First-principles data

At the r²SCAN level, ZnCd5S5Se [P2] shows a mean electron effective mass of 0.15 electron masses.
According to MS-PBEl, the (110) surface of In6HgTe4 [P-1] (4.0 Å film) has a computed band gap of 0.64 eV.